DFT results

Ba3ScCO3F7(110) slab in Cmcm, outermost layer Ba, subsurface 3 F; r2SCAN meta-GGA; tensile surface stress averaged over directions: 0.1 N/m
YCaLiBr6 in P-31c, Br(i); r²SCAN+rVV10 with HSE06 band edges; unpaired electrons (charge +1): 0.00; unpaired electrons (charge 0): 1; unpaired electrons (charge -1): 0.00
α-Bi2O3 in P2_1/c, O(i), in the growth limit that most favours this defect; r²SCAN with HSE06 band edges; formation energy with Fermi level in mid gap: 1.15 eV
Ni2Si0.25Ge0.75O4 in Fd-3m, configurationally random alloy; r²SCAN+U; mixing energy: 1.4 meV/atom; interaction parameter: 0.052 eV per shared site; net spin moment: 0.00 μB/atom; density: 5.86 g/cm³; volume above Vegard's law: 0.0 %